Calculated properties

We ran PBEsol on HSE06 geometries on a lanthanum substitutional on hafnium paired with hydrogen in an interstitial position (La_Hf–H_i) in ordered Hf0.5Zr0.5O2 [Pc, No. 7] (polar orthorhombic phase, Hf and Zr in alternate (001) planes, charge +1, spin 1/2, about C1 symmetry, nucleus: La with 8 O at 2.30 to 2.94 Å and 1 H at 2.92 Å, part of the defect, 2.31 Å from the atom with the most spin) (remark: a lower, rearranged state exists; the isotropic part lacks core polarization) and found that its A_iso(¹³⁹La) is 83.6 MHz and its anisotropic ¹³⁹La hyperfine coupling constant b (A∥ = a + 2b) is 53.6 MHz.
When a germanium substitutional on lanthanum (Ge_La) in hexagonal La2O3 [P-3m1, No. 164] (charge 0, spin 1/2, about C3v symmetry, nucleus: La with 7 O at 2.34 to 2.78 Å, 6.65 Å from the atom with the most spin) is calculated with PBEsol on HSE06 geometries (remark: this charge is never the stable one; the isotropic part lacks core polarization), the A_iso(¹³⁹La) is 7.54 MHz and the anisotropic ¹³⁹La hyperfine coupling constant b (A∥ = a + 2b) is 0.12 MHz.
When a lanthanum substitutional on hafnium paired with a tantalum substitutional on hafnium (La_Hf–Ta_Hf) in baddeleyite-type HfO2 (charge +1, spin 1/2, about C1 symmetry, nucleus: La with 7 O at 2.29 to 2.42 Å, part of the defect, 2.35 Å from the atom with the most spin) is calculated with r2SCAN on HSE06 geometries (remark: the isotropic part lacks core polarization), the A_iso(¹³⁹La) is 137 MHz and the anisotropic ¹³⁹La hyperfine coupling constant b (A∥ = a + 2b) is 43.3 MHz.
We ran PBEsol on HSE06 geometries on a lanthanum substitutional on zirconium paired with a nitrogen substitutional on oxygen (La_Zr–N_O) in zircon-type ZrSiO4 (charge 0, spin 1, about Cs symmetry, nucleus: La with 7 O at 2.30 to 2.47 Å and 1 N at 2.67 Å, part of the defect, 2.67 Å from the atom with the most spin) (remark: the ground state is unsure; the isotropic part lacks core polarization) and found that its A_iso(¹³⁹La) is 2.28 MHz and its anisotropic ¹³⁹La hyperfine coupling constant b (A∥ = a + 2b) is 20.5 MHz.